Computed values

Within r²SCAN, an In atom (with a share of the trapped electrons; neighbours O at 2.19, 2.24, 2.29 and 2.33 Å; H at 1.96 Å; nearest metal In at 2.93 Å; 1.81 Å from the defect) at an O vacancy holding one H (charge -1; as H on metal; the missing O was bonded to 2 In and 1 Zn; nearest metals In at 1.8 Å, In at 1.8 Å, Zn at 2.0 Å, Ga at 3.0 Å and Ga at 3.4 Å) in amorphous InGaZnO₄ generated with a cooling rate of 3 K/ps (remark: not checked against measurements; a learned potential made the glass; metals trap two of the electrons, and in HSE06 such forms are almost never as stable as charge +1; without the cell's charged background, about 0.2 eV higher per unit of positive charge; with the core hole its sign may differ) is found to have an initial-state In 1s core-level shift (CLS) from the mean In binding energy in the defect-free film of 0.66 eV and an initial-state chemical shift of the In 1s XPS binding energy from the same atom's defect-free value of 0.56 eV.
An In atom (bonded to 6 O; 3.44 Å from the defect) at an O vacancy holding one H (charge +1; as H on metal; the missing O was bonded to 3 In; nearest metals In at 2.1 Å, In at 2.2 Å, In at 2.3 Å, In at 3.5 Å and In at 3.8 Å) in amorphous phase of In-Ga-Zn-O with 10:1:1 cation stoichiometry was studied in r²SCAN (remark: not checked against measurements; a learned potential made the glass; without the cell's charged background, about 0.2 eV higher per unit of positive charge; with the core hole its sign may differ), where its initial-state In 1s core-level shift (CLS) from the mean In binding energy in the defect-free film equals -0.49 eV and its initial-state chemical shift of the In 1s XPS binding energy from the same atom's defect-free value equals 0.07 eV.
Within r²SCAN, an In atom (bonded to 5 O; 3.79 Å from the defect) at an O vacancy (charge +2; the missing O was bonded to 3 In and 1 Zn; nearest metals Zn at 1.9 Å, In at 1.9 Å, In at 2.6 Å, In at 2.9 Å and In at 3.0 Å) in amorphous phase of In-Ga-Zn-O with 3:1:2 cation stoichiometry (remark: not checked against measurements; a learned potential made the glass; without the cell's charged background, about 0.2 eV higher per unit of positive charge; with the core hole its sign may differ) is found to have an initial-state In 1s core-level shift (CLS) from the mean In binding energy in the defect-free film of 0.37 eV and an initial-state chemical shift of the In 1s XPS binding energy from the same atom's defect-free value of 0.14 eV.
An In atom (bonded to 4 O; to 5 O without the defect; 3.89 Å from the defect) at an O vacancy (charge +2; the missing O was bonded to 1 In, 1 Ga and 2 Zn; nearest metals Zn at 2.1 Å, In at 2.5 Å, Ga at 2.6 Å, Zn at 2.7 Å and Zn at 3.5 Å) in amorphous phase of In-Ga-Zn-O with 4:2:3 cation stoichiometry was studied in r²SCAN (remark: not checked against measurements; a learned potential made the glass; includes a lasting rearrangement of the glass; without the cell's charged background, about 0.2 eV higher per unit of positive charge; with the core hole its sign may differ), where its initial-state In 1s core-level shift (CLS) from the mean In binding energy in the defect-free film equals 0.14 eV and its initial-state chemical shift of the In 1s XPS binding energy from the same atom's defect-free value equals 0.03 eV.
An In atom (neighbours O at 2.15, 2.18, 2.23, 2.24, 2.27 and 2.36 Å; nearest metal Ga at 3.22 Å; 2.99 Å from the defect) at interstitial H (charge +1; as a hydroxyl; nearest metals In at 2.6 Å, In at 2.7 Å, In at 2.8 Å, In at 2.9 Å and In at 3.0 Å) in non-crystalline In-Ga oxide of metal composition In:Ga = 3:1 was studied in r²SCAN (remark: not checked against measurements; a learned potential made the glass; includes a lasting rearrangement of the glass; without the cell's charged background, about 0.2 eV higher per unit of positive charge; with the core hole its sign may differ), where its initial-state In 1s core-level shift (CLS) from the mean In binding energy in the defect-free film equals 0.63 eV and its initial-state chemical shift of the In 1s XPS binding energy from the same atom's defect-free value equals 0.22 eV.
Within r²SCAN, an In atom (bonded to 4 O; to 5 O without the defect; 2.45 Å from the defect) at an O vacancy (charge +2; the missing O was bonded to 4 In; nearest metals In at 2.2 Å, In at 2.5 Å, In at 2.6 Å, In at 2.6 Å and Zn at 2.9 Å) in non-crystalline In-Zn oxide of metal composition In:Zn = 1:3 (remark: not checked against measurements; a learned potential made the glass; without the cell's charged background, about 0.2 eV higher per unit of positive charge; with the core hole its sign may differ) is found to have an initial-state In 1s core-level shift (CLS) from the mean In binding energy in the defect-free film of 0.63 eV and an initial-state chemical shift of the In 1s XPS binding energy from the same atom's defect-free value of 0.41 eV.
Within r²SCAN, an In atom (bonded to 5 O; 3.77 Å from the defect) at an O vacancy holding one H (charge -1; as H on metal; the missing O was bonded to 1 In, 2 Ga and 1 Zn; nearest metals Ga at 1.8 Å, In at 2.0 Å, In at 2.2 Å, Zn at 2.5 Å and In at 3.2 Å) in amorphous phase of In-Ga-Zn-O with 1:2:1 cation stoichiometry (remark: not checked against measurements; a learned potential made the glass; the structure isn't a minimum in HSE06; metals trap two of the electrons, and in HSE06 such forms are almost never as stable as charge +1; without the cell's charged background, about 0.2 eV higher per unit of positive charge; with the core hole its sign may differ) is found to have an initial-state In 1s core-level shift (CLS) from the mean In binding energy in the defect-free film of -0.23 eV and an initial-state chemical shift of the In 1s XPS binding energy from the same atom's defect-free value of -0.26 eV.
Within r²SCAN, an In atom (bonded to 6 O; 3.71 Å from the defect) at an O vacancy (charge 0; the missing O was bonded to 1 In and 2 Zn; nearest metals In at 1.7 Å, Zn at 1.7 Å, Zn at 2.6 Å, In at 3.5 Å and In at 3.6 Å) in non-crystalline In-Zn oxide of metal composition In:Zn = 5:1 (remark: not checked against measurements; a learned potential made the glass; with the core hole its sign may differ) is found to have an initial-state In 1s core-level shift (CLS) from the mean In binding energy in the defect-free film of 0.25 eV and an initial-state chemical shift of the In 1s XPS binding energy from the same atom's defect-free value of -0.13 eV.
An In atom (bonded to 4 O and 2 H; to 5 O without the defect; 1.84 Å from the defect) at an O vacancy holding two H (charge 0; as two H on metals; the missing O was bonded to 1 In, 1 Ga and 2 Zn; nearest metals In at 1.9 Å, Ga at 2.0 Å, Zn at 2.1 Å, Zn at 2.2 Å and Zn at 3.6 Å) in amorphous phase of In-Ga-Zn-O with 2:1:1 cation stoichiometry was studied in r²SCAN (remark: not checked against measurements; a learned potential made the glass; with the core hole its sign may differ), where its initial-state In 1s core-level shift (CLS) from the mean In binding energy in the defect-free film equals 0.22 eV and its initial-state chemical shift of the In 1s XPS binding energy from the same atom's defect-free value equals 0.20 eV.
An In atom (bonded to 5 O and 1 H; to 5 O without the defect; 1.92 Å from the defect) at interstitial H (charge -1; as H on metal; nearest metals Ga at 1.6 Å, In at 1.9 Å, Ga at 2.7 Å, In at 2.9 Å and Ga at 3.0 Å) in non-crystalline In-Ga oxide of metal composition In:Ga = 1:1 was studied in r²SCAN (remark: not checked against measurements; a learned potential made the glass; usually not the lowest form at this charge; without the cell's charged background, about 0.2 eV higher per unit of positive charge; with the core hole its sign may differ), where its initial-state In 1s core-level shift (CLS) from the mean In binding energy in the defect-free film equals 0.21 eV and its initial-state chemical shift of the In 1s XPS binding energy from the same atom's defect-free value equals -0.12 eV.
An In atom (bonded to 5 O; 3.50 Å from the defect) at interstitial H (charge -1; as H on metal; nearest metals In at 1.8 Å, Zn at 1.9 Å, In at 2.5 Å, In at 2.8 Å and Zn at 2.8 Å) in non-crystalline In-Zn oxide of metal composition In:Zn = 1:1 was studied in r²SCAN (remark: not checked against measurements; a learned potential made the glass; usually not the lowest form at this charge; without the cell's charged background, about 0.2 eV higher per unit of positive charge; with the core hole its sign may differ), where its initial-state In 1s core-level shift (CLS) from the mean In binding energy in the defect-free film equals 0.24 eV and its initial-state chemical shift of the In 1s XPS binding energy from the same atom's defect-free value equals -0.14 eV.
Within r²SCAN, an In atom (bonded to 6 O; 3.66 Å from the defect) at an O vacancy holding one H (charge +1; as H on metal; the missing O was bonded to 1 In and 2 Ga; nearest metals Ga at 1.7 Å, In at 2.0 Å, Ga at 2.8 Å, Ga at 2.9 Å and Ga at 3.3 Å) in amorphous phase of In-Ga-Zn-O with 2:3:1 cation stoichiometry (remark: not checked against measurements; a learned potential made the glass; without the cell's charged background, about 0.2 eV higher per unit of positive charge; with the core hole its sign may differ) is found to have an initial-state In 1s core-level shift (CLS) from the mean In binding energy in the defect-free film of -0.09 eV and an initial-state chemical shift of the In 1s XPS binding energy from the same atom's defect-free value of -0.05 eV.